Calculated properties

low-density a-InGaZnO$_4$ (ρ = 5.24 g/cm³), H atom (neighbours Ga at 1.71 Å (which has 2 O), Ga at 1.77 Å (3 O); nearest O at 2.70 and 2.72 Å) at an O vacancy holding one H (charge 0; as H on metal; the missing O was bonded to 2 Ga and 1 Zn; nearest metals Ga at 1.7 Å, Ga at 1.8 Å, Zn at 3.1 Å, Zn at 3.4 Å and In at 3.8 Å); r²SCAN (remark: not checked against measurements; a learned potential made the glass; this form is never the stable one in HSE06); isotropic hyperfine constant A$_{iso}$ of ¹H 100 MHz; ¹H hyperfine coupling tensor principal component (smallest in magnitude) 96.0 MHz; second-strongest principal hyperfine coupling to the hydrogen-1 nucleus 99.0 MHz; principal hyperfine parameter A$_{ii}$ of ¹H (largest in magnitude) 105 MHz
gallium zinc oxide (amorphous, 5 Ga per 1 Zn), H atom (neighbours Ga at 1.57 Å (which has 3 O), Ga at 2.08 Å (4 O); nearest O at 2.53 and 2.67 Å) at an O vacancy holding one H (charge 0; as H on metal; the missing O was bonded to 3 Ga; nearest metals Ga at 1.7 Å, Ga at 2.2 Å, Ga at 2.4 Å, Ga at 3.1 Å and Zn at 3.5 Å); HSE06 on r2SCAN geometries (remark: not checked against measurements; a learned potential made the glass; this form is never the stable one in HSE06); isotropic hyperfine constant A$_{iso}$ of ¹H 114 MHz; ¹H hyperfine coupling tensor principal component (smallest in magnitude) 109 MHz; second-strongest principal hyperfine coupling to the hydrogen-1 nucleus 111 MHz; principal hyperfine parameter A$_{ii}$ of ¹H (largest in magnitude) 123 MHz
a-In–Ga–Zn–O with cation ratio In:Ga:Zn = 1:1:2, H atom (neighbours Zn at 1.67 Å (which has 4 O), Zn at 1.71 Å (4 O); nearest O at 2.35 and 2.45 Å) at interstitial H (charge 0; as H on metal; nearest metals Zn at 1.7 Å, Zn at 1.7 Å, Ga at 2.7 Å, Zn at 3.1 Å and In at 3.2 Å); LAK on r2SCAN geometries (remark: a learned potential made the glass; the structure isn't a minimum in HSE06; this form is never the stable one in HSE06); isotropic hyperfine constant A$_{iso}$ of ¹H 551 MHz; ¹H hyperfine coupling tensor principal component (smallest in magnitude) 550 MHz; second-strongest principal hyperfine coupling to the hydrogen-1 nucleus 551 MHz; principal hyperfine parameter A$_{ii}$ of ¹H (largest in magnitude) 552 MHz
gallium zinc oxide (amorphous, 1 Ga per 1 Zn), H atom (neighbours Ga at 1.70 Å (which has 3 O), Zn at 1.70 Å (3 O); nearest O at 2.61 and 2.76 Å) at an O vacancy holding one H (charge 0; as H on metal; the missing O was bonded to 2 Ga and 2 Zn; nearest metals Zn at 1.9 Å, Ga at 2.1 Å, Ga at 2.1 Å, Zn at 2.3 Å and Zn at 3.2 Å); HSE06 on r2SCAN geometries (remark: not checked against measurements; a learned potential made the glass; this form is never the stable one in HSE06); isotropic hyperfine constant A$_{iso}$ of ¹H 24.8 MHz; ¹H hyperfine coupling tensor principal component (smallest in magnitude) 22.0 MHz; second-strongest principal hyperfine coupling to the hydrogen-1 nucleus 22.3 MHz; principal hyperfine parameter A$_{ii}$ of ¹H (largest in magnitude) 30.2 MHz
amorphous In-Ga oxide (In:Ga = 1:5), H atom (neighbours Ga at 1.57 Å (which has 3 O), Ga at 1.76 Å (4 O); nearest O at 2.29 and 2.52 Å) at an O vacancy holding one H (charge 0; as H on metal; the missing O was bonded to 3 Ga; nearest metals Ga at 1.7 Å, Ga at 1.8 Å, Ga at 2.2 Å, Ga at 3.4 Å and Ga at 3.5 Å); HSE06 on r2SCAN geometries (remark: not checked against measurements; a learned potential made the glass; it may ionize in a larger cell; this form is never the stable one in HSE06); isotropic hyperfine constant A$_{iso}$ of ¹H 12 MHz; ¹H hyperfine coupling tensor principal component (smallest in magnitude) 10.5 MHz; second-strongest principal hyperfine coupling to the hydrogen-1 nucleus 10.7 MHz; principal hyperfine parameter A$_{ii}$ of ¹H (largest in magnitude) 14.7 MHz
a-Ga$_2$O$_3$, H atom (neighbours Ga at 1.71 Å (which has 4 O), Ga at 1.92 Å (3 O), Ga at 2.02 Å (5 O); nearest O at 2.31 and 2.40 Å) at an O vacancy holding one H (charge 0; as H on metal; the missing O was bonded to 4 Ga; nearest metals Ga at 1.6 Å, Ga at 2.0 Å, Ga at 2.2 Å, Ga at 2.2 Å and Ga at 3.3 Å); r²SCAN (remark: not checked against measurements; a learned potential made the glass; it may ionize in a larger cell; this form is never the stable one in HSE06); isotropic hyperfine constant A$_{iso}$ of ¹H 89 MHz; ¹H hyperfine coupling tensor principal component (smallest in magnitude) 79.0 MHz; second-strongest principal hyperfine coupling to the hydrogen-1 nucleus 81.0 MHz; principal hyperfine parameter A$_{ii}$ of ¹H (largest in magnitude) 108 MHz
a-In–Ga–Zn–O with cation ratio In:Ga:Zn = 1:2:1, H atom (no metal; nearest O at 2.10 and 2.52 Å) with the most spin in its sphere at interstitial H (charge 0; as unbonded H; nearest metals Zn at 2.3 Å, Ga at 2.5 Å, Zn at 2.7 Å, Ga at 2.7 Å and In at 2.7 Å); HSE06 on r2SCAN geometries (remark: a learned potential made the glass; this form is never the stable one in HSE06); isotropic hyperfine constant A$_{iso}$ of ¹H 1263 MHz; ¹H hyperfine coupling tensor principal component (smallest in magnitude) 1258 MHz; second-strongest principal hyperfine coupling to the hydrogen-1 nucleus 1265 MHz; principal hyperfine parameter A$_{ii}$ of ¹H (largest in magnitude) 1267 MHz